DFT results

With SevenNet-0 (machine-learned potential), we obtain for SrPb3O4 (strontium lead oxide) [I4mm] (remark: doubtful: it includes the strain energy of another functional's geometry) an energy of mixing from PbO and SrO in the P4/nmm structure of -5.106 meV/atom.
With SevenNet-0 (machine-learned potential), we obtain for Sr3PbO4 [I4mm] (remark: doubtful: it includes the strain energy of another functional's geometry) an energy of mixing from PbO and SrO in the P4/nmm structure of -7.252 meV/atom.